First-principles data

HSE06 run on Ti-Mo-Ru compound TiMoRu6 (space group No. 123) (remark: doubtful: it includes the strain energy of another functional's geometry) finished: E_f = -0.12 eV per atom
SG4 run on Zr2Cd (space group I4/mmm) finished: E_f = -0.14 eV per atom